First-principles data

hydrogen interstitial (H_i) in amorphous In-Ga oxide with In:Ga = 1:5, E$_F$ at CBM, ½H$_2$ as reference state, 180-atom structure no. 2 / DD-PBE0 (remark: a learned potential made the glass; the activation energy is too high, to judge by measurements) / sum of the lowest formation energy and the long-range migration barrier, charge +1: 1.40 eV
dissociative electron ionisation of an isolated ZrF(OH) molecule giving neutral Zr(OH), F⁺ and 2 outgoing electrons / CCSD(T)//ωB97X-D3(BJ) (remark: not checked against measurements; a ground state's spin is unsure) / thermochemical threshold at 0 K: 23.85 eV
clean Mo(110), reaction SiH3(NiPr2) → SiH2(NiPr2)* + H* (SiH3(NiPr2) = (diisopropylamino)silane) at a full inhibitor layer of (dimethylamino)trimethylsilane (bound by SiMe3(NMe2) → SiC5H14N* + ½ H2; 2.0 per nm²), surface cell area 1.54 nm² / rev-vdW-DF2//r2SCAN+rVV10 (remark: not checked against measurements; other bonds change too; the inhibitors move aside, over an unknown barrier) / reaction energy before product desorption, relative to the separated reactants: -2.65 eV
gaseous Ge(NH2), name: amidogermanium / ωB97X-D3(BJ) / ZPVE: 0.665 eV
dissociation of adsorbed CH$_3$F into CH$_3$* and F* on Si-terminated NbSi$_2$(10$\bar{1}$2) / r2SCAN+rVV10//rev-vdW-DF2 (remark: not checked against measurements) / reaction energy relative to isolated adsorbed species, without coadsorbate interactions: -2.49 eV
polar orthorhombic (Pca21) Hf0.5Zr0.5O2 with La on 6.25% of the cation sites, compensating vacancies on 1.56% of the O sites and uncompensated vacancies on 3.12% of the O sites, stress-free, one quasi-random Hf15Zr15La2O61 cell, single domain, axis 1 the long one and 3 along the polarization as counted from fluorite / r2SCAN (remark: not checked against measurements) / stiffness tensor element c$_{11}$: 333 GPa / stiffness tensor element c$_{22}$: 356 GPa / stiffness tensor element c$_{33}$: 346 GPa / stiffness tensor element c$_{23}$: 118 GPa / stiffness tensor element c$_{13}$: 102 GPa / stiffness tensor element c$_{12}$: 131 GPa
clean Ru(0001), reaction Hhfac → C5HF6O2* + H* (by C-H scission; Hhfac = hexafluoroacetylacetone (enol)), surface cell area 1.01 nm² / r2SCAN+rVV10 (remark: not checked against measurements) / reaction energy before product desorption, relative to the separated reactants: -2.72 eV
the reaction Ir(CH2CHCH2)2(CH2CCH2)* → Ir(CH2CHCH2)2* + CH2CCH2* on Ir(211) / RPBE//rev-vdW-DF2 (remark: this method puts whole depositions too far uphill) / reaction energy relative to isolated adsorbed species, without coadsorbate interactions: -0.67 eV
hexagonal lanthanum oxide (P$\bar{3}$m1), W$_{La}$ defect / r2SCAN with HSE06 band edges (remark: spin-orbit coupling matters here, and is left out; less sure for a partly filled d or f shell; r2SCAN misplaces the host's 4f levels; a charge may not be stable; the host's gap may be too narrow) / (1-/2-) defect level above the top of the valence band: 4.49 eV / (1-/2-) defect level below the bottom of the conduction band: 0.79 eV / (2-/3-) defect level above the top of the valence band: 4.53 eV / (2-/3-) defect level below the bottom of the conduction band: 0.76 eV
In_5 cluster on low-cristobalite SiO$_2$(101) with 4.9 single silanol groups per square nanometre, not reacted with the substrate / r2SCAN+rVV10 (remark: this method missed its lab check; the flat form isn't level) / energy of the heaped or upright form less the flat-lying form: -0.07 eV
interstitial H in a stack of amorphous HfO$_2$ sandwiched between TaN(001) electrodes, distance 7.7 Å to the electrode's outermost atomic plane, interface 1, in the a-HfO$_2$ layer, 8.0×10¹³ cm⁻² / HSE06 (remark: one site in one model) / number of electrons the electrode gains from the defect, from Bader analysis: -0.02 / closest-neighbor bond length of the H atom, to Hf: 1.94 Å / charge state of the H atom by Bader charge partitioning: -0.52 e
adsorbate-free buckled-dimer Si(100)-p(2×2) surface, one impact of a neutral 25 eV He atom, perpendicular impact on a slab at 0 K, lateral offsets of 1.79 Å from an uppermost Si and 0.84 Å from Si lying 1.4 Å below the top, depth positive below the highest host atom / r2SCAN molecular dynamics (remark: one trajectory, not a mean) / depth of the impinging particle after 12.4 fs of simulation time: 1.38 Å / depth of the impinging particle after 14.8 fs of simulation time: 1.86 Å / depth of the impinging particle after 47.7 fs of simulation time: 6.20 Å / depth of the impinging particle after 55.9 fs of simulation time: 6.16 Å / depth of the impinging particle after 142.7 fs of simulation time: 6.28 Å / depth of the impinging particle after 252.4 fs of simulation time: 2.23 Å
otherwise unpassivated Ge(001)-(2×1), reaction PH2* → PH* + H* (decomposition of an adsorbed fragment; the group's H moves to a surface Ge atom that is two bonds from its site, and its P atom bonds to a surface Ge atom that is two bonds from its site) at the two atoms of one dimer (Ge-PH2 and Ge-H), 2.56 nm² supercell / transition-state theory on rev-vdW-DF2//r2SCAN+rVV10 (remark: r2SCAN+rVV10 missed its lab check on barriers; a bare dimer is flat rather than buckled in some state; a spin crossing wasn't calculated) / decadic logarithm of the kinetic constant for passing over the barrier, k in s⁻¹, at 300 °C: 1.5 / decadic logarithm of the kinetic constant for passing over the barrier, k in s⁻¹, at 400 °C: 3.1 / decadic logarithm of the kinetic constant for passing over the barrier, k in s⁻¹, at 500 °C: 4.4
a 6-atom Mn cluster on bare TiN(100), lowest form found, unreacted with the surface / r2SCAN+rVV10 (remark: this method missed its lab check) / −E$_{form}$ per atom of the adsorbed cluster, relative to isolated adatoms (positive = stable): 0.96 eV / dissociation energy for loss of one atom as an isolated adatom: 1.06 eV / binding energy per atom relative to free atoms (positive = bound): 2.57 eV / dissociation energy into adsorbed 4-atom and 2-atom clusters: 1.47 eV / dissociation energy into adsorbed 3-atom and 3-atom clusters: 2.16 eV
amorphous HfO2 on amorphous Al2O3, Hf atom (bonded to 7 O at 2.05 to 2.37 Å; 2.9 Å from the defect's centre; 3.1 Å into the amorphous HfO2 from the interface) at an O vacancy (charge +1; spin moment 1 μB; 1.7 Å into the amorphous HfO2 from the interface) in a stack / PBEsol ΔSCF on HSE06 geometries (remark: atoms' shifts narrowly missed their lab check; one small model of the interface; includes a wider rearrangement of the stack; the carrier is trapped on other atoms nearby; the frozen core made Hf's shifts 21% too large in test molecules) / initial-state (IS) core-level shift ΔE$_{IS}$ of Hf 4f, with the mean binding energy inside the defect-free amorphous HfO$_2$ taken as zero: 0.42 eV
hydroxylated anatase TiO$_2$(001) with 4.7 μ1-OH per nm², 1.28 nm² supercell / HSE06//r2SCAN+rVV10 / valence band edge of the slab, referenced to the vacuum level: -8.77 eV / conduction band minimum of the slab relative to vacuum: -4.80 eV